DFT results

Ge incorporated on the Al sublattice complexed with Li incorporated on the Al sublattice in wurtzite AlN (in the q = -1 charge state) was studied in r²SCAN (remark: such values missed their lab check), where its initial-state chemical shift of the nitrogen 1s binding energy for one atom 1.2 Å from the centre of the defect, referenced to the perfect lattice equals -0.56 eV, its initial-state chemical shift of the nitrogen 1s binding energy for one atom 2.1 Å from the centre of the defect, referenced to the perfect lattice equals 0.39 eV, its mean initial-state N 1s binding energy shift of 2 atoms at 2.5 Å from the defect centre, relative to the pristine crystal equals -1.64 eV, its mean initial-state N 1s binding energy shift of 2 atoms at 3.0 Å from the defect centre, relative to the pristine crystal equals 0.46 eV and its initial-state chemical shift of the nitrogen 1s binding energy for one atom 3.4 Å from the centre of the defect, referenced to the perfect lattice equals -1.57 eV.
Mg on B's site next to Si on B's site in h-BN in P63/mmc (at the measured lattice, charge 0) was studied in r²SCAN (remark: such values missed their lab check), where its initial-state chemical shift of the nitrogen 1s binding energy for one atom 3.5 Å from the centre of the defect, referenced to the perfect lattice equals 0.90 eV.
Be incorporated on the Ga sublattice complexed with an interstitial F atom in α-GaN (in the q = 0 charge state) was studied in r²SCAN (remark: such values missed their lab check), where its initial-state chemical shift of the nitrogen 1s binding energy for one atom 1.9 Å from the centre of the defect, referenced to the perfect lattice equals -0.56 eV, its mean initial-state N 1s binding energy shift of 2 atoms at 2.1 Å from the defect centre, relative to the pristine crystal equals -0.42 eV, its initial-state chemical shift of the nitrogen 1s binding energy for one atom 2.2 Å from the centre of the defect, referenced to the perfect lattice equals 2.17 eV, its initial-state chemical shift of the nitrogen 1s binding energy for one atom 3.0 Å from the centre of the defect, referenced to the perfect lattice equals 0.10 eV and its initial-state chemical shift of the nitrogen 1s binding energy for one atom 3.4 Å from the centre of the defect, referenced to the perfect lattice equals 0.12 eV.